First-principles data

According to LAK on r²SCAN geometries, an In atom (neighbours O at 2.04, 2.13, 2.13, 2.16 and 2.20 Å; nearest metal Ga at 3.20 Å; 3.71 Å from the defect) at interstitial H (charge +1; as a hydroxyl; nearest metals In at 2.6 Å, In at 2.7 Å, In at 2.8 Å, Ga at 2.9 Å and In at 3.5 Å) in amorphous indium-gallium oxide (3:1 In:Ga) (remark: such values missed their lab check, which had only other elements; a learned potential made the glass) has an indium-115 quadrupolar coupling C_Q of 54 MHz and a quadrupolar asymmetry parameter ηQ of 0.69.
According to scalar-relativistic r²SCAN, the argon–nickel neutral-atom pair in isolation (lowest electronic state found, relative to the separate atoms) (remark: not checked against measurements) has an interaction energy at a separation of 0.5 Å of 967.7 eV, an interaction energy at a separation of 0.6 Å of 527.9 eV, an interaction energy at a separation of 0.7 Å of 287.6 eV, an interaction energy at a separation of 0.8 Å of 165.0 eV, an interaction energy at a separation of 0.9 Å of 99.82 eV and an interaction energy at a separation of 1 Å of 62.77 eV.
According to optB88-vdW//r²SCAN+rVV10, the reaction Si-H* + RuO4 → Si-(RuO4·H)* on β-Si3N4(0001) (surface groups per nm²: 6.0 Si-H, 6.0 NH) (1.50 nm² cell) (remark: not checked against measurements) has an energy change from isolated reactants to adsorbed products, surface annealed of -2.99 eV.
According to PBE0-D3(BJ)//ωB97X-D3(BJ), the gas-phase ion-pair formation e⁻ + Co(CO)(NO)(SMe2) → Co(CO)(SMe2)⁺ + NO⁻ + e⁻ (remark: not checked against measurements) has a 0 K thermochemical threshold energy of 7.48 eV.
At the HSE06 on r²SCAN+rVV10 geometries level, La-doped wurtzite Al0.83Sc0.17N with La on 16.7% of cation sites (stress-free, one quasi-random Al32Sc8La8N48 cell, lowest unconstrained path found for polarization reversal in 48 formula units) shows a computed band-gap energy (at the transition state) of 3.26 eV.
At the r²SCAN level, an O atom (bonded to 1 In, 1 Ga and 1 Zn; 3.53 Å from the defect) at interstitial H (charge -1; as H on metal; nearest metals Zn at 1.7 Å, Zn at 1.9 Å, Zn at 2.1 Å, Ga at 2.7 Å and Zn at 2.7 Å) in amorphous InGaZnO4 of low density (5.53 g/cm³) (remark: not checked against measurements; a learned potential made the glass; usually not the lowest form at this charge; without the cell's charged background, about 0.2 eV higher per unit of positive charge; with the core hole its sign may differ) shows an initial-state chemical shift of the O 1s binding energy from its mean in the defect-free film of -0.73 eV and a ΔEB(O 1s, initial state) with respect to the same site in the defect-free cell of -0.12 eV.
At the transition-state theory on HSE06-D3(BJ)//r²SCAN+rVV10 level, bis(ethylcyclopentadienyl)ruthenium adsorbed on a full inhibitor layer of acetylacetone (enol) (bound by Hacac + OH* → C5H7O2* + H2O; 2.8 per nm²), less one molecule per cell, on wurtzite CoO(0001) with 5.7 bridging OH per nm² (a model of cobalt's native oxide) (1.40 nm² cell, gas at 10 Pa) (remark: not checked against measurements; with estimated vibrations) shows a base-10 logarithm of the equilibrium fractional coverage of the intact adsorbate at 250 °C, without reactions of -6.8.
According to PW6B95-D3(BJ)//ωB97X-D3(BJ), the protolytic elimination of HF from TiF4 + HCOOH to form Ti(HCOO)F3 in the gas phase (remark: the same calculation in ωB97M-V missed its lab check on transition metals' reaction enthalpies) has a heat of reaction ΔH at 298 K of 38.3 kJ/mol.
According to r²SCAN, Mg at a substitutional site in diamond-cubic Ge (in its lowest form at each charge) has a lowest diagonal component of the elastic dipole tensor in its principal axes, for charge state -1 and a Fermi level at the valence band edge (positive if it swells the crystal) of 0.3 eV, a second-largest principal value of the elastic dipole tensor Pij at q = -1 with the Fermi level at the valence band edge (positive sign for expansion) of 7.2 eV and a P1 in the -1 charge state for EF = Ev (elastic dipole principal values ordered P1 ≥ P2 ≥ P3, positive for dilatation of the crystal) of 7.2 eV.
According to optB88-vdW on rev-vdW-DF2 geometries, an ordered monolayer of the alkyne C14H26 (Si-H* + R-C≡CH → Si-CH=CHR*, R = dodecyl) on H/Si(100)-(2×1) (1 H on each dimer atom) (3.38 molecules per nm², 2 per cell) (remark: not checked against measurements) has an average reaction energy per adsorbate (uncoated surface and gas as reference, negative = favourable) of -3.37 eV.
At the optB88-vdW//r²SCAN+rVV10 level, the reaction BuSH → SBu* + H* (by S-H scission; BuSH = butanethiol) on a-WO3 with 4.1 OH/nm² (W native oxide model) (1.46 nm² cell) (remark: not checked against measurements; one patch of a glass that a learned potential made) shows a reaction energy before product desorption, relative to the separated reactants of -0.49 eV.
According to r²SCAN, As-site F in zincblende GaAs (in its lowest form at each charge) has a relaxation volume in charge state 0 of -12.7 Å^3, a minimum dE_f/dε over defect orientations for biaxial tensile strain in the (001) plane, charge state 0 of -3 meV/%, a largest (most positive or least negative) strain derivative of the formation energy among defect orientations, (001) biaxial tension, q = 0 of 204 meV/%, a strain derivative of the defect formation energy for uniaxial stress along [110] (tensile strain positive), charge state 0, minimum over defect orientations of -2 meV/% and a dE_f/dε for uniaxial stress ∥ [110] (ε > 0 in tension, q = 0, max. over orientations) of 128 meV/%.